Calculated properties

Ca-doped monoclinic HfO2 (P21/c) with Ca on 3.12% of cation sites and charge-compensating vacancies on 1.56% of O sites, polar-phase (001) in-plane lattice, ε∥ = -1%, this phase in its lowest-energy epitaxial orientation, single quasirandom Hf31CaO63 supercell | r2SCAN+rVV10 | average Z*_Born(Ca): 2.56 e | average Z*_Born(Hf): 5.11 e | average Z*_Born(O): -2.56 e
Ca-doped monoclinic ZrO2 (P21/c) with Ca on 3.12% of cation sites and charge-compensating vacancies on 1.56% of O sites, polar-phase (001) in-plane lattice, ε∥ = -2%, this phase in its lowest-energy epitaxial orientation, single quasirandom Zr31CaO63 supercell | r2SCAN+rVV10 | average Z*_Born(Ca): 2.59 e | average Z*_Born(Zr): 5.28 e | average Z*_Born(O): -2.64 e